Cr3AsN (space group I4/mcm); r2SCAN meta-GGA; magnetic moment 0.21 Bohr magnetons per atom
Ag3F4 (space group R-3m); r²SCAN+rVV10; magnetic moment 0.14 Bohr magnetons per atom